Crystal  Case  Functional  Remark  Result
cleavage of the Si–O bond by aqueous F⁻ in the SiF3-OSiF3 cluster model of SiO2  1 M etchant, 3 more waters treated explicitly, associative channel  ωB97M-V/SMD//B3LYP-D4  this method missed its lab check  Eel(INT1, adduct) − Eel(separated reactants) -123.8 kJ mol⁻¹; electronic energy of TS2 (Si–O bond formation) relative to separated reactants -114.8 kJ mol⁻¹; electronic energy of the addition intermediate Int2 relative to the separated-reactant asymptote -149.7 kJ mol⁻¹; electronic energy of the third transition state relative to the separated reactants (Si-O breaks and 3 H transfers) -102.4 kJ/mol; electronic energy of the product complex relative to the isolated reactants -126.2 kJ mol⁻¹
amorphous InGaZnO4 cooled from the melt at 3 K/ps  O atom (bonded to 2 In and 1 Ga; 3.13 Å from the defect) at an O vacancy holding one H (charge -1; as H on metal; the missing O was bonded to 2 In and 1 Ga; nearest metals Ga at 1.5 Å, In at 1.8 Å, In at 2.3 Å, Zn at 3.1 Å and Zn at 3.2 Å)  LAK on r²SCAN geometries  such values missed their lab check; a learned potential made the glass; it may ionize in a larger cell; metals trap two of the electrons, and in HSE06 such forms are almost never as stable as charge +1  ¹⁷O quadrupole coupling constant (C_Q) 4.28 MHz